Computed values

Compound, Space group, System, Theory, Remark, Relative energy taking the R3m atomic ordering with 14% unlike-species pairs as zero [meV/atom]
Cd5SSeTe3, R3m, "R3m ordering, 7% unlike pairs", vdW-DF, doubtful: it includes the strain energy of another functional's geometry, -0.003